Relaxed structures from a DFT study of these cases:
- a Si dangling bond (backed by three O) with Al in place of the Si near the interface of SiO2 on Si0.75Ge0.25(110) strained to Si
- a Si dangling bond (backed by three O) near the interface of SiO2 on Si0.75Ge0.25(110) strained to Si

They can include metastable forms and reference structures, such as a clean host or a free molecule. Learned potentials proposed many of the starting structures, and made any amorphous part.

A periodic cell (AlGe24H5O73Si127), relaxed in r2SCAN:
230
Lattice="10.8886 0 0 0 11.5491 0 -0.1192 0.8476 31.2664" pbc="T T T"
Si 1.481 0.335 0.63
Si 7.936 2.219 0.596
Si 1.509 4.113 0.561
Si 7.969 6.111 0.614
Si 2.877 6.039 0.746
Si 1.54 7.923 0.67
Si 2.759 9.925 0.724
Si 6.679 0.237 0.768
Si 2.891 2.217 0.777
Si 6.679 4.174 0.84
Si 8.124 9.937 0.814
Si 6.724 8.068 0.885
Si 9.495 2.229 2.438
Si 9.506 6.054 2.448
Si 0.004 0.329 2.518
Si 0.021 4.143 2.459
Ge 0.015 7.991 2.539
Si 5.406 0.259 2.735
Si 4.025 9.931 2.703
Si 9.534 9.958 2.662
Si 4.069 2.177 2.776
Ge 5.416 4.127 2.823
Si 4.06 6.052 2.751
Ge 5.414 8.007 2.834
Si 1.248 0.291 4.547
Si 8.176 2.208 4.461
Si 1.297 4.171 4.488
Si 8.212 6.062 4.488
Si 6.795 0.31 4.609
Ge 2.634 2.211 4.638
Si 2.669 6.064 4.613
Si 1.305 7.967 4.587
Ge 2.658 9.924 4.632
Ge 8.189 9.924 4.636
Si 6.876 4.141 4.662
Si 6.839 7.962 4.703
Si -0.025 0.259 6.517
Ge 9.477 2.18 6.478
Ge -0.009 4.159 6.494
Si 4.082 6.056 6.512
Si 9.511 6.099 6.46
Si -0.015 7.995 6.538
Si 5.46 0.274 6.552
Ge 4.082 2.224 6.593
Si 5.476 4.16 6.553
Si 5.435 7.984 6.587
Si 4.085 9.914 6.566
Si 9.523 9.905 6.599
Ge 8.132 6.074 8.42
Ge 1.351 0.279 8.479
Si 6.792 0.277 8.486
Si 2.706 2.233 8.534
Si 8.128 2.2 8.463
Si 1.337 4.117 8.484
Si 6.779 4.115 8.49
Ge 2.718 6.06 8.478
Si 1.34 8.007 8.473
Si 6.754 8.015 8.535
Si 2.741 9.885 8.505
Si 8.149 9.91 8.508
Si 9.487 2.195 10.393
Si -0.014 4.093 10.412
Si 4.076 6.093 10.431
Ge 9.543 6.071 10.403
Si 0.017 8.028 10.429
Si 9.513 9.91 10.423
Si -0.034 11.829 10.442
Ge 5.406 11.823 10.445
Si 4.014 2.211 10.468
Ge 5.419 4.134 10.455
Si 5.431 7.994 10.485
Si 4.037 9.87 10.474
Si 8.129 2.196 12.32
Ge 2.672 6.07 12.348
Si 2.678 2.193 12.398
Si 1.315 4.106 12.356
Si 6.781 4.1 12.409
Ge 8.134 6.059 12.392
Si 1.305 8.027 12.408
Si 6.742 7.999 12.441
Si 2.706 9.906 12.424
Ge 8.159 9.906 12.394
Si 1.342 11.812 12.365
Si 6.771 11.84 12.406
Si 4.051 2.173 14.309
Ge 9.511 2.218 14.254
Si 5.419 4.075 14.323
Si -0.001 4.152 14.301
Ge 4.095 6.07 14.322
Si 9.525 6.067 14.321
Si 5.416 11.828 14.334
Si -0.035 7.988 14.355
Si 5.422 8.037 14.398
Si 4.026 9.924 14.399
Si 9.479 9.872 14.382
Ge 0.01 11.786 14.353
Si 1.444 4.094 16.159
Si 2.707 6.036 16.24
Ge 8.073 6.054 16.217
Si 2.768 2.163 16.267
Ge 8.194 2.194 16.275
Si 6.731 4.093 16.258
Si 8.078 9.913 16.274
Si 1.337 11.849 16.348
Si 6.746 11.827 16.275
Ge 1.296 7.978 16.364
Si 6.69 8.025 16.391
Si 2.702 9.93 16.39
Si 0.186 4.185 18.087
Si 9.509 5.928 18.08
Si 4.101 2.18 18.22
Si 9.655 2.32 18.19
Si 5.412 4.118 18.209
Si 4.013 6.006 18.165
Si 9.4 9.96 18.194
Si 5.453 11.802 18.246
Si 5.266 7.956 18.347
Si 10.66 7.965 18.258
Si -0.046 11.805 18.283
Si 3.987 9.985 18.402
H 3.175 2.181 19.392
O 8.6 2.742 19.387
O 8.604 5.488 19.396
O 1.056 4.324 19.499
O 3.063 6.041 19.508
O 6.356 4.12 19.566
O 8.512 10.088 19.583
O 6.442 11.74 19.567
O 0.843 11.579 19.655
O 6.048 7.661 19.784
O 3.11 10.264 19.788
Si 7.925 4.114 19.935
Si 1.927 5.347 20.414
Si 0.272 7.9 20.536
Si 7.414 10.84 20.497
Si 1.752 10.634 20.611
O 1.01 6.53 21.025
O 1.052 9.238 21.03
H 9.829 7.923 21.168
Si 6.087 8.157 21.317
O 6.607 9.693 21.302
O 8.151 4.075 21.508
O 2.612 4.543 21.622
O 8.089 11.836 21.576
O 1.915 11.422 22.007
O 4.642 8.172 22.059
O 6.995 7.131 22.205
O 3.093 2.09 22.463
O 5.024 3.915 22.586
Si 3.417 3.661 22.68
Si 8.722 4.537 22.923
O 9.199 6.088 22.956
Si 7.754 0.771 23.086
O 6.634 1.927 23.097
Si 2.128 0.994 23.155
O 10.013 3.677 23.333
Si 8.135 7.238 23.363
O 8.502 8.816 23.429
O 0.773 1.693 23.716
Si 6.122 3.346 23.653
Si 4.547 8.321 23.676
O 9.109 1.252 23.802
O 7.43 4.284 23.895
O 7.143 11.102 23.916
O 3.385 9.351 24.067
Si 10.252 2.315 24.175
O 2.949 3.982 24.204
O 5.983 8.82 24.243
O 4.129 6.875 24.299
H 0.541 9.733 24.304
Si 7.414 9.607 24.403
O 2.817 11.842 24.441
O 7.837 6.868 24.95
O 5.334 3.224 25.073
O 1.011 9.969 25.107
Si 2.585 10.355 25.053
Si 3.857 3.72 25.529
Si 3.432 6.59 25.737
O 1.808 6.737 25.683
O 10.103 2.717 25.751
O 8.054 9.571 25.857
O 10.194 7.324 26.243
O 3.901 5.144 26.29
Si 8.741 6.631 26.261
O 3.182 2.611 26.471
O 8.997 5.056 26.467
O 3.128 10.232 26.573
O 3.925 7.665 26.797
Si 0.779 7.087 26.881
Si 9.427 3.56 26.953
O 5.597 9.574 27.056
Si 4.101 9.177 27.332
Al 7.237 9.311 27.321
O 8.092 2.879 27.581
O 7.866 7.357 27.552
O 1.28 1.365 27.817
O 1.236 8.367 27.756
Si 2.583 2.309 27.928
O 0.78 5.882 27.949
O 10.437 3.664 28.215
O 2.144 3.705 28.639
O 9.836 11.891 28.617
O 7.588 10.298 28.677
O 3.691 1.548 28.839
Si 0.765 4.537 28.818
O 7.334 5.074 28.755
O 9.912 9.282 28.758
Si 7.4 3.461 28.926
O 3.835 9.028 28.939
O 5.876 2.962 29.042
Si 7.331 6.644 28.989
Si 0.614 9.165 29.007
Si 0.511 12.112 28.986
O 5.855 7.262 29.128
O 1.226 10.658 29.123
Si 9.045 10.586 29.208
Si 4.779 2.127 29.882
Si 4.7 8.091 29.931
O 8.288 7.019 30.244
O 8.269 3.078 30.25
O 0.624 1.327 30.415
O 0.56 4.886 30.387
O 0.788 8.448 30.442
O 5.549 0.972 30.714
O 3.757 7.018 30.69
O 9.073 10.748 30.823
O 3.985 3.089 30.913
H 3.582 10.823 30.852
H 5.599 5.069 30.974
O 5.461 9.055 30.97

A periodic cell (AlGe24H5O73Si127), relaxed in r2SCAN:
230
Lattice="10.8886 0 0 0 11.5491 0 -0.1192 0.8476 31.2664" pbc="T T T"
Si 1.512 4.106 0.545
Si 1.514 0.338 0.633
Si 7.937 2.183 0.624
Si 7.968 6.098 0.607
Si 2.863 6.049 0.685
Si 1.468 7.916 0.656
Si 2.737 9.894 0.709
Si 2.912 2.221 0.784
Si 6.686 4.155 0.831
Si 6.725 8.065 0.811
Si 8.1 9.966 0.835
Si 6.639 0.235 0.852
Si 9.499 2.215 2.449
Si 0.007 0.314 2.506
Si 0.021 4.134 2.451
Si 9.496 6.039 2.45
Ge 0.018 7.964 2.573
Si 4.038 6.066 2.712
Si 4.002 9.918 2.693
Si 9.542 9.937 2.658
Si 5.359 0.263 2.785
Si 4.06 2.199 2.794
Ge 5.412 4.142 2.809
Ge 5.414 8.011 2.775
Si 1.245 0.282 4.54
Si 8.166 2.205 4.462
Si 1.29 4.173 4.485
Si 8.208 6.055 4.487
Si 6.79 0.301 4.623
Ge 2.618 2.212 4.645
Si 2.674 6.059 4.602
Si 1.304 7.954 4.61
Ge 2.651 9.912 4.632
Ge 8.186 9.914 4.627
Si 6.864 4.142 4.657
Si 6.829 7.955 4.665
Si 10.857 0.254 6.508
Ge 9.472 2.179 6.475
Ge -0.015 4.16 6.491
Si 4.083 6.05 6.505
Si 9.501 6.097 6.461
Si 5.458 0.267 6.561
Ge 4.078 2.218 6.592
Si 5.474 4.153 6.553
Si -0.021 7.988 6.551
Si 5.436 7.979 6.564
Si 4.084 9.907 6.56
Si 9.518 9.899 6.594
Ge 8.127 6.068 8.42
Ge 1.348 0.274 8.47
Si 6.792 0.273 8.49
Si 2.703 2.228 8.533
Si 8.128 2.196 8.463
Si 1.336 4.113 8.479
Si 6.777 4.108 8.491
Ge 2.719 6.055 8.473
Si 1.34 8.001 8.478
Si 6.751 8.011 8.52
Si 2.74 9.88 8.499
Si 8.147 9.905 8.505
Si 9.49 2.191 10.389
Si -0.012 4.09 10.408
Si 4.077 6.088 10.429
Ge 9.543 6.066 10.399
Si 0.018 8.022 10.433
Si 9.514 9.904 10.419
Si -0.033 11.824 10.437
Ge 5.406 11.819 10.445
Si 4.013 2.206 10.467
Ge 5.419 4.128 10.457
Si 5.431 7.99 10.474
Si 4.037 9.866 10.467
Si 8.132 2.193 12.317
Si 2.679 2.19 12.396
Si 1.319 4.104 12.351
Si 6.782 4.096 12.412
Ge 2.678 6.066 12.352
Ge 8.135 6.055 12.386
Si 1.308 8.021 12.409
Si 6.744 7.994 12.432
Si 2.708 9.902 12.416
Ge 8.162 9.901 12.39
Si 1.345 11.807 12.358
Si 6.775 11.836 12.402
Ge 9.52 2.216 14.247
Si 4.056 2.171 14.307
Si 5.425 4.072 14.332
Si 0.007 4.151 14.296
Ge 4.098 6.066 14.331
Si 9.528 6.063 14.313
Ge 0.015 11.781 14.347
Si 5.419 11.825 14.325
Si -0.029 7.981 14.356
Si 5.425 8.033 14.391
Si 4.031 9.919 14.388
Si 9.485 9.866 14.379
Si 1.452 4.095 16.157
Ge 8.079 6.052 16.207
Si 2.774 2.164 16.264
Ge 8.203 2.191 16.265
Si 6.74 4.089 16.269
Si 2.722 6.032 16.262
Si 8.079 9.907 16.267
Si 1.348 11.846 16.337
Si 6.756 11.826 16.258
Ge 1.302 7.971 16.367
Si 6.691 8.018 16.385
Si 2.707 9.922 16.375
Si 0.188 4.189 18.078
Si 9.515 5.934 18.068
Si 4.109 2.177 18.217
Si 9.665 2.318 18.175
Si 5.436 4.106 18.236
Si 4.028 5.988 18.198
Si 9.406 9.964 18.182
Si 5.454 11.797 18.216
Si 10.664 7.969 18.26
Si -0.036 11.805 18.267
Si 5.279 7.945 18.353
Si 4 9.975 18.375
H 3.186 2.166 19.392
O 8.607 2.737 19.372
O 8.599 5.492 19.375
O 1.046 4.333 19.496
O 6.434 11.731 19.542
O 6.375 4.106 19.6
O 3.096 5.994 19.556
O 8.521 10.099 19.573
O 0.855 11.58 19.634
O 6.084 7.674 19.786
O 3.13 10.273 19.757
Si 7.955 4.111 19.937
Si 1.915 5.338 20.433
Si 0.285 7.923 20.54
Si 7.416 10.854 20.476
Si 1.779 10.648 20.587
O 1.014 6.544 21.02
O 1.089 9.251 21.012
H 9.85 7.963 21.187
Si 6.093 8.181 21.317
O 6.63 9.709 21.308
O 8.265 4.081 21.497
O 8.074 11.88 21.535
O 2.527 4.512 21.667
O 4.62 8.212 22.005
O 1.984 11.469 21.953
O 6.973 7.178 22.26
O 3.127 2.104 22.593
O 4.98 3.985 22.582
Si 3.383 3.693 22.737
Si 8.745 4.585 22.934
Si 7.713 0.827 23.031
O 6.607 1.998 23.041
O 9.196 6.147 22.967
Si 2.107 0.985 23.16
O 10.004 3.73 23.443
Si 8.109 7.26 23.43
O 0.734 1.701 23.636
Si 6.105 3.416 23.615
Si 4.464 8.339 23.616
O 8.436 8.851 23.555
O 9.055 1.294 23.77
O 7.403 4.361 23.835
O 7.062 11.164 23.847
O 3.235 9.293 24
Si 10.237 2.303 24.175
O 4.119 6.869 24.226
O 5.858 8.907 24.233
O 2.953 4.065 24.265
Si 7.285 9.677 24.393
O 2.69 11.78 24.474
O 0.77 10.083 24.728
H 0.33 9.233 24.786
O 7.834 6.852 24.999
Si 2.36 10.266 24.956
O 5.361 3.298 25.06
Si 3.906 3.815 25.561
O 10.139 2.559 25.781
Si 3.582 6.705 25.75
O 1.976 6.962 25.839
O 7.753 9.782 25.923
O 10.271 7.179 26.109
O 9.063 4.904 26.342
O 3.984 5.245 26.323
Si 8.794 6.496 26.255
O 3.281 2.689 26.517
O 2.748 10 26.512
O 4.315 7.854 26.602
Si 9.464 3.455 26.948
Si 0.781 7.053 26.923
O 5.203 10.293 27.144
Al 6.859 10.338 27.226
Si 3.979 9.288 27.286
O 8.125 2.805 27.606
O 8.094 7.078 27.598
O 1.39 1.325 27.779
Si 2.662 2.301 27.942
O 0.854 5.782 27.892
O 0.966 8.327 27.886
O 10.471 3.6 28.213
O 7.497 10.99 28.628
O 9.897 12.094 28.594
O 2.179 3.657 28.696
Si 0.79 4.478 28.82
O 9.672 9.494 28.765
O 3.736 1.503 28.856
O 7.352 4.969 28.88
O 3.797 8.892 28.857
Si 7.447 3.369 28.97
Si 7.405 6.565 28.967
Si 0.578 12.156 28.97
O 5.929 2.847 29.071
O 5.911 7.2 29.053
Si 0.352 9.213 29.07
O 1.127 10.637 29.135
Si 8.976 10.903 29.198
Si 4.744 8.015 29.845
Si 4.802 2.078 29.923
O 8.308 2.95 30.293
O 8.308 6.985 30.259
O 0.728 1.373 30.39
O 0.557 4.873 30.372
O 0.489 8.528 30.526
O 3.798 6.99 30.667
O 5.513 0.922 30.799
O 5.514 9.035 30.838
H 3.559 10.762 30.834
O 9 10.981 30.811
O 4.005 3.076 30.918
H 5.593 5.045 30.979

A periodic cell (AlGe24H5O73Si127), relaxed in HSE06:
230
Lattice="10.8886 0 0 0 11.5491 0 -0.1192 0.8476 31.2664" pbc="T T T"
Si 7.937 2.188 0.648
Si 1.514 4.103 0.556
Si 7.966 6.099 0.619
Si 1.52 0.335 0.659
Si 2.862 6.05 0.692
Si 1.468 7.916 0.672
Si 2.738 9.891 0.737
Si 2.914 2.22 0.804
Si 6.686 4.158 0.85
Si 6.72 8.063 0.826
Si 8.087 9.969 0.845
Si 6.635 0.242 0.871
Si 0.003 0.316 2.52
Si 9.499 2.217 2.467
Si 0.018 4.136 2.459
Si 9.493 6.038 2.461
Ge 0.014 7.964 2.585
Si 4.033 6.066 2.721
Si 4.002 9.919 2.715
Si 9.54 9.939 2.661
Si 5.356 0.264 2.802
Si 4.063 2.2 2.809
Ge 5.412 4.145 2.828
Ge 5.41 8.01 2.79
Si 1.24 0.283 4.55
Si 8.164 2.206 4.471
Si 1.287 4.177 4.489
Si 8.209 6.056 4.495
Si 6.79 0.303 4.633
Si 2.672 6.061 4.609
Si 1.302 7.954 4.621
Ge 2.648 9.914 4.648
Ge 8.185 9.915 4.632
Ge 2.613 2.214 4.654
Si 6.868 4.144 4.671
Si 6.83 7.953 4.676
Si 10.854 0.253 6.514
Ge 9.471 2.179 6.482
Ge -0.017 4.162 6.495
Si 4.084 6.051 6.506
Si 9.502 6.1 6.465
Si 5.459 0.268 6.568
Ge 4.079 2.22 6.597
Si 5.474 4.156 6.559
Si -0.023 7.99 6.557
Si 5.435 7.979 6.57
Si 4.087 9.908 6.57
Si 9.518 9.898 6.599
Ge 8.125 6.071 8.42
Ge 1.349 0.274 8.473
Si 6.794 0.273 8.493
Si 2.703 2.23 8.535
Si 8.127 2.197 8.466
Si 1.336 4.114 8.481
Si 6.777 4.109 8.493
Ge 2.719 6.058 8.473
Si 1.341 8.005 8.479
Si 6.749 8.015 8.523
Si 2.742 9.88 8.503
Si 8.146 9.906 8.506
Si 9.49 2.192 10.387
Si -0.011 4.089 10.406
Si 4.079 6.093 10.427
Ge 9.547 6.068 10.395
Si 0.02 8.028 10.43
Si 9.514 9.905 10.416
Si -0.035 11.825 10.435
Ge 5.405 11.82 10.445
Si 4.011 2.208 10.466
Ge 5.417 4.13 10.456
Si 5.432 7.992 10.475
Si 4.037 9.865 10.468
Si 8.133 2.195 12.31
Si 1.32 4.104 12.345
Ge 2.676 6.07 12.347
Si 2.677 2.19 12.39
Si 6.784 4.096 12.407
Ge 8.136 6.056 12.381
Si 1.308 8.026 12.403
Si 6.744 7.995 12.43
Si 2.709 9.903 12.412
Ge 8.162 9.902 12.387
Si 1.347 11.806 12.35
Si 6.776 11.839 12.399
Ge 9.525 2.218 14.236
Si 4.056 2.171 14.294
Si 5.424 4.071 14.319
Si 0.011 4.155 14.288
Ge 4.101 6.068 14.325
Si 9.533 6.066 14.303
Si -0.027 7.982 14.348
Ge 0.017 11.78 14.337
Si 5.419 11.827 14.318
Si 5.427 8.037 14.387
Si 4.032 9.922 14.38
Si 9.485 9.864 14.374
Si 1.459 4.096 16.143
Si 2.78 2.165 16.249
Si 6.744 4.088 16.246
Ge 8.076 6.056 16.189
Si 6.758 11.826 16.246
Ge 8.205 2.192 16.252
Si 2.724 6.033 16.255
Si 8.078 9.908 16.258
Si 1.355 11.848 16.322
Ge 1.301 7.972 16.359
Si 6.689 8.021 16.381
Si 2.708 9.923 16.363
Si 9.516 5.931 18.048
Si 0.194 4.193 18.061
Si 4.119 2.176 18.194
Si 9.675 2.322 18.157
Si 5.447 4.101 18.209
Si 4.036 5.98 18.187
Si 10.654 7.971 18.245
Si 9.407 9.972 18.169
Si -0.03 11.809 18.246
Si 5.455 11.793 18.202
Si 5.273 7.946 18.349
Si 3.997 9.979 18.362
H 3.198 2.173 19.368
O 8.629 2.736 19.36
O 8.605 5.483 19.351
O 1.047 4.338 19.478
O 3.117 5.961 19.548
O 6.427 11.721 19.529
O 6.39 4.093 19.566
O 8.531 10.123 19.56
O 0.857 11.589 19.612
O 3.128 10.288 19.739
O 6.071 7.68 19.783
Si 7.964 4.106 19.915
Si 1.92 5.332 20.418
Si 0.291 7.924 20.52
Si 7.417 10.857 20.463
Si 1.775 10.656 20.566
O 1.033 6.552 20.988
O 1.09 9.256 20.976
H 9.866 7.956 21.185
Si 6.1 8.182 21.313
O 6.646 9.704 21.291
O 8.262 4.083 21.475
O 8.059 11.887 21.527
O 2.507 4.51 21.664
O 1.959 11.466 21.94
O 4.633 8.219 22.009
O 6.978 7.183 22.256
O 3.081 2.1 22.581
O 4.953 3.958 22.57
Si 3.356 3.683 22.731
Si 8.723 4.577 22.918
Si 7.695 0.817 23.026
O 6.592 1.987 23.044
O 9.183 6.134 22.961
Si 2.072 0.977 23.15
O 9.966 3.71 23.439
Si 8.108 7.252 23.431
O 0.698 1.686 23.631
Si 6.082 3.406 23.602
Si 4.473 8.342 23.617
O 8.441 8.84 23.556
O 9.029 1.275 23.782
O 7.371 4.364 23.802
O 7.043 11.144 23.823
O 3.263 9.316 23.997
Si 10.207 2.29 24.177
O 4.097 6.881 24.224
O 5.873 8.883 24.237
O 2.941 4.055 24.259
Si 7.289 9.669 24.384
O 2.664 11.782 24.462
O 0.786 10.05 24.729
H 0.366 9.193 24.778
O 5.348 3.297 25.05
O 7.847 6.846 25.002
Si 2.37 10.266 24.953
Si 3.896 3.814 25.552
Si 3.573 6.708 25.749
O 10.116 2.554 25.781
O 1.97 6.963 25.856
O 7.76 9.802 25.908
O 10.271 7.161 26.136
O 9.049 4.895 26.348
O 3.978 5.246 26.305
Si 8.792 6.487 26.267
O 3.277 2.694 26.517
O 2.769 10.004 26.506
O 4.313 7.849 26.601
Si 0.781 7.054 26.945
Si 9.463 3.454 26.956
O 5.219 10.285 27.139
Al 6.871 10.363 27.208
Si 3.994 9.286 27.282
O 8.136 2.808 27.638
O 8.087 7.066 27.606
O 1.409 1.323 27.807
Si 2.673 2.308 27.948
O 0.87 5.797 27.924
O 0.958 8.335 27.897
O 10.487 3.613 28.2
O 7.518 11.012 28.601
O 9.917 12.098 28.62
O 2.187 3.662 28.695
Si 0.801 4.48 28.827
O 9.678 9.505 28.785
O 3.76 1.523 28.855
O 7.362 4.97 28.906
O 3.819 8.893 28.854
Si 7.46 3.374 29
Si 7.406 6.564 28.981
Si 0.596 12.153 28.994
O 5.944 2.857 29.105
O 5.91 7.188 29.069
Si 0.354 9.218 29.086
O 1.137 10.635 29.153
Si 8.98 10.913 29.203
Si 4.808 2.089 29.94
Si 4.748 8.013 29.852
O 8.317 2.961 30.323
O 8.302 6.988 30.275
O 0.744 1.362 30.416
O 0.569 4.857 30.383
O 0.495 8.537 30.541
O 3.79 7.001 30.674
O 5.51 0.935 30.821
O 5.519 9.025 30.848
O 8.967 10.986 30.813
O 3.996 3.076 30.931
H 3.564 10.76 30.865
H 5.59 5.041 31.001

A periodic cell (AlGe24H5O73Si127), relaxed in HSE06:
230
Lattice="10.8886 0 0 0 11.5491 0 -0.1192 0.8476 31.2664" pbc="T T T"
Si 7.938 2.227 0.62
Si 1.512 4.112 0.569
Si 7.966 6.116 0.627
Si 1.487 0.333 0.653
Si 1.541 7.925 0.69
Si 2.762 9.923 0.749
Si 6.673 0.25 0.792
Si 2.893 2.218 0.795
Si 2.877 6.042 0.753
Si 8.111 9.947 0.826
Si 6.68 4.179 0.86
Si 6.72 8.071 0.896
Si 0.002 0.331 2.531
Si 9.498 2.232 2.454
Si 0.019 4.146 2.465
Si 9.504 6.054 2.458
Ge 0.012 7.992 2.554
Si 4.025 9.936 2.723
Si 9.533 9.961 2.665
Si 5.401 0.264 2.754
Si 4.07 2.181 2.79
Ge 5.416 4.132 2.841
Si 4.056 6.054 2.76
Ge 5.41 8.009 2.846
Si 8.176 2.21 4.47
Si 1.295 4.177 4.492
Si 8.214 6.064 4.495
Si 1.243 0.293 4.556
Si 6.796 0.313 4.619
Ge 2.629 2.215 4.647
Si 2.668 6.067 4.62
Si 1.305 7.968 4.599
Ge 2.656 9.927 4.648
Ge 8.19 9.927 4.64
Si 6.88 4.144 4.676
Si 6.841 7.962 4.711
Si 10.861 0.259 6.523
Ge 9.477 2.182 6.484
Ge -0.009 4.163 6.498
Si 4.084 6.059 6.514
Si 9.512 6.104 6.463
Si -0.015 7.998 6.545
Si 5.462 0.275 6.559
Ge 4.083 2.227 6.597
Si 5.478 4.163 6.559
Si 5.436 7.986 6.592
Si 4.089 9.915 6.575
Si 9.524 9.906 6.603
Ge 8.131 6.077 8.42
Ge 1.353 0.28 8.481
Si 6.794 0.278 8.488
Si 2.707 2.236 8.536
Si 8.127 2.201 8.466
Si 1.338 4.118 8.486
Si 6.78 4.116 8.492
Ge 2.719 6.063 8.478
Si 1.342 8.011 8.474
Si 6.753 8.02 8.537
Si 2.744 9.885 8.508
Si 8.149 9.912 8.509
Si 9.488 2.195 10.39
Si -0.012 4.092 10.41
Si 4.079 6.097 10.429
Ge 9.548 6.073 10.399
Si 0.02 8.033 10.427
Si 9.514 9.911 10.42
Si -0.034 11.83 10.44
Ge 5.405 11.823 10.444
Si 4.013 2.212 10.467
Ge 5.418 4.135 10.454
Si 5.432 7.996 10.485
Si 4.038 9.869 10.475
Si 8.13 2.197 12.313
Si 1.317 4.106 12.349
Ge 2.671 6.073 12.344
Si 2.676 2.192 12.392
Si 6.783 4.099 12.404
Ge 8.135 6.06 12.386
Si 1.305 8.031 12.402
Si 6.743 8 12.439
Si 2.708 9.907 12.419
Ge 8.16 9.907 12.39
Si 1.345 11.81 12.357
Si 6.772 11.842 12.403
Ge 9.517 2.218 14.241
Si 4.052 2.171 14.297
Si 5.418 4.073 14.31
Si 0.004 4.154 14.292
Ge 4.098 6.071 14.316
Si 9.531 6.069 14.311
Si -0.032 7.989 14.347
Ge 0.013 11.783 14.344
Si 5.416 11.828 14.326
Si 5.424 8.041 14.393
Si 4.028 9.925 14.391
Si 9.48 9.869 14.378
Si 1.451 4.093 16.145
Si 6.736 4.09 16.235
Si 2.71 6.035 16.235
Ge 8.071 6.056 16.198
Si 2.773 2.162 16.251
Ge 8.197 2.192 16.259
Si 8.076 9.912 16.265
Si 1.345 11.849 16.333
Si 6.748 11.825 16.263
Ge 1.296 7.977 16.356
Si 6.687 8.027 16.385
Si 2.704 9.93 16.377
Si 0.191 4.187 18.068
Si 9.51 5.923 18.059
Si 4.11 2.178 18.196
Si 9.665 2.32 18.168
Si 5.424 4.11 18.182
Si 4.023 5.994 18.155
Si 10.65 7.965 18.243
Si 9.4 9.967 18.182
Si 5.454 11.797 18.232
Si 5.259 7.955 18.342
Si -0.039 11.806 18.262
Si 3.984 9.987 18.388
H 3.188 2.187 19.369
O 8.619 2.735 19.37
O 8.609 5.475 19.37
O 6.371 4.103 19.532
O 1.055 4.326 19.48
O 3.088 6.002 19.504
O 8.521 10.112 19.571
O 0.845 11.585 19.634
O 6.434 11.729 19.555
O 6.038 7.666 19.778
O 3.108 10.279 19.769
Si 7.936 4.103 19.911
Si 1.932 5.337 20.4
Si 0.279 7.9 20.516
Si 7.413 10.843 20.487
Si 1.749 10.64 20.59
O 1.029 6.536 20.992
O 1.058 9.239 20.994
H 9.847 7.917 21.166
Si 6.092 8.157 21.311
O 6.62 9.686 21.286
O 8.158 4.067 21.482
O 2.587 4.533 21.621
O 8.071 11.839 21.573
O 1.89 11.419 21.994
O 4.651 8.176 22.057
O 6.996 7.132 22.2
O 3.05 2.083 22.457
O 4.995 3.886 22.572
Si 3.389 3.647 22.675
Si 8.701 4.527 22.905
O 9.183 6.074 22.946
Si 7.734 0.759 23.085
Si 2.091 0.985 23.147
O 6.613 1.91 23.102
O 9.981 3.662 23.336
Si 8.13 7.228 23.364
O 8.505 8.801 23.428
Si 6.098 3.334 23.639
O 0.736 1.677 23.709
Si 4.552 8.324 23.671
O 9.081 1.242 23.811
O 7.398 4.284 23.857
O 7.133 11.082 23.905
O 3.413 9.378 24.054
Si 10.223 2.305 24.179
O 2.936 3.972 24.2
O 5.994 8.796 24.241
O 4.104 6.891 24.294
H 0.554 9.72 24.302
Si 7.417 9.592 24.396
O 2.781 11.839 24.434
O 7.848 6.859 24.953
Si 2.592 10.35 25.049
O 5.322 3.225 25.062
O 1.029 9.929 25.106
Si 3.849 3.722 25.521
Si 3.425 6.597 25.735
O 1.803 6.744 25.704
O 10.081 2.711 25.752
O 8.058 9.566 25.847
O 3.898 5.149 26.27
Si 8.738 6.623 26.271
O 10.191 7.308 26.265
O 3.182 2.62 26.474
O 8.983 5.048 26.475
O 3.143 10.224 26.563
O 3.931 7.664 26.794
Si 0.777 7.088 26.903
Si 9.425 3.558 26.962
O 5.606 9.568 27.059
Si 4.112 9.173 27.331
Al 7.247 9.327 27.314
O 8.103 2.879 27.613
O 7.867 7.354 27.561
O 1.305 1.363 27.844
O 1.218 8.37 27.78
Si 2.599 2.317 27.935
O 0.792 5.887 27.969
O 10.452 3.671 28.205
O 2.153 3.71 28.64
O 7.602 10.336 28.646
O 9.858 11.903 28.632
O 3.717 1.569 28.838
Si 0.775 4.537 28.823
O 7.35 5.077 28.775
O 9.907 9.299 28.79
O 3.851 9.022 28.936
Si 7.414 3.469 28.955
Si 7.334 6.647 29
Si 0.606 9.17 29.032
Si 0.53 12.112 29.007
O 5.893 2.977 29.078
O 5.855 7.251 29.139
O 1.232 10.655 29.143
Si 9.046 10.612 29.212
Si 4.787 2.141 29.899
Si 4.705 8.088 29.936
O 8.278 3.091 30.281
O 8.28 7.025 30.26
O 0.64 1.318 30.438
O 0.573 4.874 30.394
O 0.782 8.46 30.467
O 5.547 0.987 30.738
O 3.758 7.028 30.702
O 9.036 10.778 30.823
O 3.977 3.09 30.926
H 3.588 10.819 30.88
H 5.599 5.068 30.996
O 5.471 9.048 30.972
